At the DFT-HSE06 level, TaPt6Sn (space group P4/mmm) (on the lattice of TaPt6Ga) shows an electronic density of states near the Fermi level (within about 0.2 eV) of 0.364 states/eV per atom, a GH of 107.3 GPa, a Hill-averaged Young's modulus of 288.4 GPa, a C11 of 432.4 GPa, a C12 of 240.0 GPa and a C13 of 249.4 GPa.
According to DFT-HSE06, CaNi2Ga (space group P63/mmc, No. 194) (same cell size and shape as LaNi2Ga) has an electronic density of states near the Fermi level (within about 0.2 eV) of 0.519 states/eV per atom.
According to DFT-PBEsol, V4CrSe4 (space group I4/m, No. 87) has an electronic density of states near the Fermi level (within about 0.2 eV) of 0.432 states/eV per atom.
At the rSCAN level, RuNiPt6 (space group I4/mmm, No. 139) shows an electronic density of states near the Fermi level (within about 0.2 eV) of 1.478 states/eV per atom.
According to GFN1-xTB (tight binding), NbSSe (space group R3m, No. 160) (remark: doubtful: it relaxed to a cell whose proportions differ from the given one's by over 8%) has an electronic density of states near the Fermi level (within about 0.2 eV) of 1.501 states/eV per atom.
At the rSCAN level, Nb3CrAl2C2 (space group P3m1, No. 156) shows an electronic density of states near the Fermi level (within about 0.2 eV) of 0.400 states/eV per atom.
At the DFT-HSE06 level, Pt4NiAl2Si3 (space group Amm2, No. 38) (remark: doubtful) shows an electronic density of states near the Fermi level (within about 0.2 eV) of 0.232 states/eV per atom.
According to OFR2, RuAl3 (space group P63/mmc, No. 194) has an electronic density of states near the Fermi level (within about 0.2 eV) of 0.260 states/eV per atom.
At the DFT (LDA) level, Rb2Sc2Bi2S (space group I4/mmm, No. 139) (same cell size and shape as Cs2Sc2Bi2S) shows an electronic density of states near the Fermi level (within about 0.2 eV) of 0.274 states/eV per atom.
At the HISS level, Co2InAg3Au4 (space group Amm2) (remark: not the ground state) shows an electronic density of states near the Fermi level (within about 0.2 eV) of 0.281 states/eV per atom, a spin polarization ratio near the Fermi energy of -18.79 % and a largest local magnetic moment (spin contribution) of 2.508 Bohr magnetons.
According to DFT-PBEsol, Rh2Pd3 (space group R-3m, No. 166) (-0.8% uniaxial deformation along [1-100]) has an electronic density of states near the Fermi level (within about 0.2 eV) of 1.718 states/eV per atom, an energy relative to the unstrained structure of 0.812 meV atom⁻¹ and an axial stress under uniaxial loading (tensile positive) of -2.069 GPa.
According to DFT-r2SCAN, Sc5AsSe4 (space group Immm, No. 71) has an electronic density of states near the Fermi level (within about 0.2 eV) of 0.536 states/eV per atom.